Simulation summary

Fe3O2(O2)3 (space group R-3m, No. 166) / hybrid DFT (HSE06) / volume: 10.8 Å³/atom
La3Mn4Sn4 (space group Immm) / r2SCAN, for the best-conducting or the mean polarisation (remark: above a zero of ε1 at 0.18 eV that is too damped to count) / energy of the lowest plasmon for the best-conducting or the mean polarisation: 13.03 eV
Zn2Fe3CrO8 (space group R-3m) / r2SCAN+U / bulk modulus: 188 GPa
PbSe2 (space group I4/mcm, No. 140) / r2SCAN+rVV10 / bulk modulus: 54 GPa
Ta4C3 (space group R3m, No. 160) / Ziman's formula (on r2SCAN's electron-phonon coupling, with PBEsol's spin-orbit correction) / rise of the phonon-limited resistivity with temperature at 300 K in r2SCAN, with any correction for spin-orbit coupling: 0.421 % per K
Sr4CaO5 (space group R-3m, No. 166), temperature: 600 / DFT (r2SCAN) / lattice thermal conductivity in its best direction at 600 K by the Boltzmann equation in r2SCAN: 3.60 W/(m K) / mean lattice thermal conductivity with one isotope of each element at 600 K by the Boltzmann equation in r2SCAN: 3.50 W/(m K) / share of the heat-carrying phonons' scattering that is by four-phonon collisions at 600 K by the Boltzmann equation in r2SCAN: 14.5 % / free path beyond which half of the heat is carried at 600 K by the Boltzmann equation in r2SCAN: 18.7 nm / lattice thermal conductivity along a at 600 K by the Boltzmann equation in r2SCAN: 3.60 W/(m K) / lattice thermal conductivity along b at 600 K by the Boltzmann equation in r2SCAN: 3.60 W/(m K)
chalcopyrite MgSiAs2, temperature: 300, mass of: As, mass: 31.0 / Boltzmann equation in r2SCAN+rVV10, with As's mass set to 31 / share of the lattice thermal conductivity that is tunnelling between modes at 300 K by the Boltzmann equation in r2SCAN, with one element's mass changed: 1.04 % / share of the heat-carrying phonons' scattering that is by four-phonon collisions at 300 K by the Boltzmann equation in r2SCAN, with one element's mass changed: 8.4 % / free path beyond which half of the heat is carried at 300 K by the Boltzmann equation in r2SCAN, with one element's mass changed: 196.0 nm / lattice thermal conductivity along a at 300 K by the Boltzmann equation in r2SCAN, with one element's mass changed: 21.23 W/(m K) / lattice thermal conductivity along b at 300 K by the Boltzmann equation in r2SCAN, with one element's mass changed: 21.23 W/(m K) / lattice thermal conductivity along c at 300 K by the Boltzmann equation in r2SCAN, with one element's mass changed: 21.09 W/(m K)
β-Ga2Se3 / r2SCANh / net moment: 0.00 μB/atom
Ba2Ga6O11 (space group Pnnm) / PBE0 / electronic permittivity: 3.30 / lowest optical vibration at Γ: 33 cm⁻¹ / highest vibration at Γ, with the longitudinal shift: 814 cm⁻¹
Al4V2O9 (space group P-3c1, No. 165) / DFT (r2SCAN) / density: 4.32 g/cm³ / energy above competing phases: 50 meV/atom / cohesive energy: 6.33 eV/atom
MgHfN2 (space group R-3m) / r2SCAN+rVV10 / energy of formation: -1.73 eV/atom
HgCd4S5 (space group R3m, No. 160) / hybrid DFT (HSE06) / theoretical band gap: 1.54 eV
RaAs8 (space group P-1, No. 2), (011) surface / DFT (r2SCAN) / surface energy: 0.48 J/m2
ZrZn (space group Pm-3m) / r2SCAN+rVV10 / bulk modulus: 118 GPa
CaV4S8 (space group F-43m, No. 216) / DFT (r2SCAN) / density: 3.23 g/cm³ / energy above competing phases: 132 meV/atom / cohesive energy: 4.63 eV/atom
LaCoN3 (space group C2/m, No. 12) / hybrid DFT (HSE06) / theoretical least direct gap: 1.81 eV